Compound & Space group & Method & Energy above hull [meV/atom] & Cohesive energy [eV/atom] & Density [g/cm³] \\
\hline
GaOF & Fddd & DFT-r2SCAN & 86 & 4.55 & 5.93 \\